Computed values

With DFT-LDA, we obtain for Al10CuPt4 (I4/mmm) a density of states within about 0.4 eV of the Fermi level of 0.366 states/eV per atom.